HISS gives the Rh_{C} defect in diamond (carbon) (total magnetic moment 0 μB for q = +1 and 1 μB for q = 0) (remark: such values missed their lab check) a vertical PL energy, conduction band electron captured by the defect at q = +1 of 2.51 eV, an E_abs for electron photoemission to the conduction band from q = 0 (vertical) of 3.21 eV, a vertical transition energy for radiative hole capture, initial charge state 0 of 2.81 eV and a vertical photoionization energy for hole emission from charge state +1 of 3.50 eV.
DD-r2SCAN gives the O_{F} defect in calcium fluoride (Fm3̄m, no. 225) (total magnetic moment 1 μB for q = +2 and 0 μB for q = +1) (remark: such values missed their lab check) a vertical PL energy, conduction band electron captured by the defect at q = +2 of 7.33 eV, an E_abs for electron photoemission to the conduction band from q = +1 (vertical) of 11.94 eV, a vertical transition energy for radiative hole capture, initial charge state +1 of 0.82 eV and a vertical photoionization energy for hole emission from charge state +2 of 5.44 eV.
DFT-r2SCAN predicts that the (v_{N}–Ge_{Al}) defect complex in aluminum nitride (total magnetic moment 0 μB for q = +2 and 1 μB for q = +1) (remark: such energies were too low in their lab check) has a vertical PL energy, conduction band electron captured by the defect at q = +2 of 1.53 eV, an E_abs for electron photoemission to the conduction band from q = +1 (vertical) of 3.44 eV, a vertical transition energy for radiative hole capture, initial charge state +1 of 1.46 eV and a vertical photoionization energy for hole emission from charge state +2 of 3.37 eV.
DFT-HSE06 predicts that the Ta_{Hf} defect in ordered Hf₀.₅Zr₀.₅O₂ (Pc, no. 7) (total magnetic moment 1 μB for q = -2 and 0 μB for q = -3) (remark: one charge is never the lowest (negative U); the host also self-traps holes; such energies were too low in their lab check) has a vertical transition energy for radiative hole capture, initial charge state -3 of 3.94 eV.
DFT-HSE06 gives the (v_{O}–N_{O}) defect complex in beta-gallium oxide (at O sites with 4 Ga neighbors (average 2.01 Å) and 3 Ga neighbors (average 1.87 Å), spin moment 1 μB in the 0 charge state and 0 μB in the -1 charge state, with the 0 charge state in a metastable structure) (remark: one charge is never the lowest (negative U); the host also self-traps holes; such energies were too low in their lab check) a vertical transition energy for radiative hole capture, initial charge state -1 of 1.08 eV and a vertical photoionization energy for hole emission from charge state 0 of 3.67 eV.
DFT-r2SCAN gives the Ni_{Ti} defect in tetragonal strontium titanate (total magnetic moment 1 μB for q = -1 and 2 μB for q = -2) (remark: one charge is never the lowest (negative U); depends on the cell's size; may include a distortion of the host itself; such energies were too low in their lab check) a vertical PL energy, conduction band electron captured by the defect at q = -1 of 0.56 eV and a vertical photoionization energy for hole emission from charge state -1 of 1.74 eV.
DD-r2SCAN predicts that Cl on C's site in 3C-SiC (F-43m) (net spin 1 μB at charge +2 and 0 μB at charge +1) (remark: such values missed their lab check) has a vertical PL energy, conduction band electron captured by the defect at q = +2 of 0.48 eV, an E_abs for electron photoemission to the conduction band from q = +1 (vertical) of 0.73 eV, a vertical transition energy for radiative hole capture, initial charge state +1 of 1.87 eV and a vertical photoionization energy for hole emission from charge state +2 of 2.12 eV.
HISS gives interstitial F next to interstitial F in InGaZnO4 (P2/m) (with its cations ordered, net spin 1 μB at charge -1 and 0 μB at charge -2, in a metastable form at charge -2) (remark: one charge is never the lowest (negative U); such values missed their lab check) a vertical PL energy, conduction band electron captured by the defect at q = -1 of 0.20 eV, an E_abs for electron photoemission to the conduction band from q = -2 (vertical) of 3.02 eV, a vertical transition energy for radiative hole capture, initial charge state -2 of 1.03 eV and a vertical photoionization energy for hole emission from charge state -1 of 3.84 eV.
HISS predicts that As on O's site in alpha-Al2O3 (R-3c) (net spin 0 μB at charge +3 and 1 μB at charge +2, in a metastable form at charge +3) (remark: it has rearranged away from the named sites; one charge is never the lowest (negative U); such values missed their lab check) has a vertical PL energy, conduction band electron captured by the defect at q = +3 of 3.32 eV, an E_abs for electron photoemission to the conduction band from q = +2 (vertical) of 8.00 eV, a vertical transition energy for radiative hole capture, initial charge state +2 of 1.45 eV and a vertical photoionization energy for hole emission from charge state +3 of 6.12 eV.
HISS predicts that the (v_{O}–N_{O}) defect complex in monoclinic hafnium oxide (P2₁/c, no. 14) (at O sites with 4 Hf neighbors (average 2.20 Å) and 3 Hf neighbors (average 2.08 Å), spin moment 1 μB in the 0 charge state and 0 μB in the -1 charge state, with the -1 charge state in a metastable structure) (remark: the host also self-traps holes; such values missed their lab check) has a vertical transition energy for radiative hole capture, initial charge state -1 of 4.08 eV and a vertical photoionization energy for hole emission from charge state 0 of 6.20 eV.
DFT-HSE06 predicts that the N_{O} defect in magnesium oxide (total magnetic moment 0 μB for q = +3 and 1 μB for q = +2) (remark: it has rearranged away from the named sites; a lower electronic state was found; one charge is never the lowest (negative U); such energies were too low in their lab check) has a vertical PL energy, conduction band electron captured by the defect at q = +3 of 1.60 eV and a vertical photoionization energy for hole emission from charge state +3 of 4.94 eV.
DD-r2SCAN gives the Cr_{B} defect in cubic boron arsenide (F4̄3m, no. 216) (total magnetic moment 2 μB for q = +1 and 3 μB for q = 0) (remark: may be a broken-symmetry spin state; such values missed their lab check) a vertical PL energy, conduction band electron captured by the defect at q = +1 of 1.31 eV, an E_abs for electron photoemission to the conduction band from q = 0 (vertical) of 1.70 eV, a vertical transition energy for radiative hole capture, initial charge state 0 of 0.18 eV and a vertical photoionization energy for hole emission from charge state +1 of 0.57 eV.
DFT-r2SCAN predicts that In on Ga's site next to a vacancy of Ga in wurtzite GaN (P63mc) (net spin 1 μB at charge -2 and 0 μB at charge -3) (remark: such energies were too low in their lab check) has a vertical PL energy, conduction band electron captured by the defect at q = -2 of 0.12 eV, an E_abs for electron photoemission to the conduction band from q = -3 (vertical) of 0.90 eV, a vertical transition energy for radiative hole capture, initial charge state -3 of 1.47 eV and a vertical photoionization energy for hole emission from charge state -2 of 2.25 eV.
DFT-HSE06 gives Cl on S's site in 2H-MoS2 (P63/mmc) (net spin 0 μB at charge +1 and 1 μB at charge 0) (remark: such energies were too low in their lab check) a vertical PL energy, conduction band electron captured by the defect at q = +1 of 0.34 eV, an E_abs for electron photoemission to the conduction band from q = 0 (vertical) of 0.80 eV, a vertical transition energy for radiative hole capture, initial charge state 0 of 0.53 eV and a vertical photoionization energy for hole emission from charge state +1 of 1.00 eV.
DFT-r2SCAN predicts that Sb on Si's site next to Sb on Si's site in diamond cubic Si (Fd-3m) (net spin 0 μB at charge +2 and 1 μB at charge +1) (remark: the pair isn't bound at some charges; depends on the cell's size; such energies were too low in their lab check) has a vertical PL energy, conduction band electron captured by the defect at q = +2 of 0.22 eV, an E_abs for electron photoemission to the conduction band from q = +1 (vertical) of 0.23 eV, a vertical transition energy for radiative hole capture, initial charge state +1 of 0.54 eV and a vertical photoionization energy for hole emission from charge state +2 of 0.56 eV.
DD-r2SCAN gives the (C_{Si}–B_{Si}) defect complex in beta-silicon nitride (spin magnetic moments of 1 and 0 μB in charge states 0 and -1, respectively, metastable in charge state -1) (remark: the pair isn't bound at some charges; such values missed their lab check) a vertical PL energy, conduction band electron captured by the defect at q = 0 of 3.66 eV, an E_abs for electron photoemission to the conduction band from q = -1 (vertical) of 5.61 eV, a vertical transition energy for radiative hole capture, initial charge state -1 of 1.34 eV and a vertical photoionization energy for hole emission from charge state 0 of 3.29 eV.
HISS predicts that the Cuᵢ defect in zinc-blende Si₀.₅Ge₀.₅ (ordered alloy, total magnetic moment 0 μB for q = +1 and 1 μB for q = 0) (remark: such values missed their lab check) has a vertical PL energy, conduction band electron captured by the defect at q = +1 of 0.16 eV, an E_abs for electron photoemission to the conduction band from q = 0 (vertical) of 0.19 eV, a vertical transition energy for radiative hole capture, initial charge state 0 of 1.16 eV and a vertical photoionization energy for hole emission from charge state +1 of 1.19 eV.
HISS predicts that the As_{O} defect in monoclinic zirconia (P2₁/c, no. 14) (O sublattice position coordinated by 4 Zr atoms, mean separation 2.21 Å, total spin magnetization 0 μB (charge state +3), 1 μB (charge state +2), metastable state of the +2 defect) (remark: it has rearranged away from the named sites; one charge is never the lowest (negative U); the host also self-traps holes; such values missed their lab check) has a vertical transition energy for radiative hole capture, initial charge state +2 of 4.09 eV.
DD-r2SCAN gives C on O's site in hexagonal La2O3 (P-3m1) (net spin 0 μB at charge +4 and 1 μB at charge +3, in a metastable form at charge +4) (remark: one charge is never the lowest (negative U); the host also self-traps holes; such values missed their lab check) a vertical transition energy for radiative hole capture, initial charge state +3 of 1.69 eV and a vertical photoionization energy for hole emission from charge state +4 of 4.40 eV.
DFT-HSE06 gives the Si_{Hf} defect in zircon-type hafnium silicate (total magnetic moment 2 μB for q = +2 and 1 μB for q = +1) (remark: the same atoms are lower as another defect; such energies were too low in their lab check) a vertical PL energy, conduction band electron captured by the defect at q = +2 of 5.74 eV and a vertical photoionization energy for hole emission from charge state +2 of 1.50 eV.
DD-r2SCAN predicts that the (v_{Ga}–S_{As}) defect complex in gallium arsenide (total magnetic moment 1 μB for q = -1 and 0 μB for q = -2) (remark: such values missed their lab check) has a vertical PL energy, conduction band electron captured by the defect at q = -1 of 0.68 eV, an E_abs for electron photoemission to the conduction band from q = -2 (vertical) of 0.96 eV, a vertical transition energy for radiative hole capture, initial charge state -2 of 0.39 eV and a vertical photoionization energy for hole emission from charge state -1 of 0.67 eV.
DD-r2SCAN gives the v_{Zr} defect in zircon-type ZrSiO₄ (total magnetic moment 1 μB for q = -1 and 0 μB for q = -2) (remark: one charge is never the lowest (negative U); such values missed their lab check) a vertical PL energy, conduction band electron captured by the defect at q = -1 of 3.80 eV, an E_abs for electron photoemission to the conduction band from q = -2 (vertical) of 6.88 eV, a vertical transition energy for radiative hole capture, initial charge state -2 of 0.80 eV and a vertical photoionization energy for hole emission from charge state -1 of 3.88 eV.
DFT-r2SCAN predicts that the Re_{Ti} defect in rutile titanium dioxide (total magnetic moment 0 μB for q = +3 and 1 μB for q = +2) (remark: depends on the cell's size; the host also self-traps holes; such energies were too low in their lab check) has a vertical transition energy for radiative hole capture, initial charge state +2 of 0.50 eV.
DFT-r2SCAN gives vanadium (V, which isn't a vacancy) on Y's site in cubic Y2O3 (Ia-3) (on the Y site with 6 O neighbours at a mean 2.28 Å, net spin 2 μB at charge 0 and 3 μB at charge -1) (remark: such energies were too low in their lab check) a vertical PL energy, conduction band electron captured by the defect at q = 0 of 0.09 eV and an E_abs for electron photoemission to the conduction band from q = -1 (vertical) of 2.40 eV.